DFT results

The 24 Ga atoms in InGaZnO4 quenched into the amorphous state at 3 K ps⁻¹ (defect-free, quenched sample 7) was studied in HSE06 on r2SCAN geometries (remark: such values missed their lab check; a learned potential made the glass), where its all-site mean magnitude of C_Q (eQV_zz/h) for ⁷¹Ga equals 16.5 MHz, its average magnitude of C_Q(⁷¹Ga) for the 17 Ga atoms bonded to 4 O equals 16.7 MHz and its average magnitude of C_Q(⁷¹Ga) for the 7 Ga atoms bonded to 5 O equals 16.0 MHz.